Formula  System  Method  Remark  Free-surface segregation energy, ΔE_seg^FS, relative to substitutional solute in bulk Mo, for the lowest-energy site on either fracture surface (negative = segregation favored) [eV]
bcc Mo symmetric tilt Σ9 (221)/[1-10] GB with F solute  one solute atom per 0.89 nm²  r2SCAN  not checked against measurements  -5.88